| Compound | Space group | Theory | V/N [Å^3/atom] |
|---|---|---|---|
| Ti3InC2 | P63/mmc | DFT-r2SCAN | 13.4 |
| HgIn$_4$Te$_3$ | #140 | r2SCAN+rVV10 | 28.4 |